DFT results

| compound | symmetry | case | theory | RPA adsorption energy of CO [eV] |
|---|---|---|---|---|
| Ni3Ca(0001) | R-3m | sites: 1 | RPA, on RPBE's structures | -2.00 |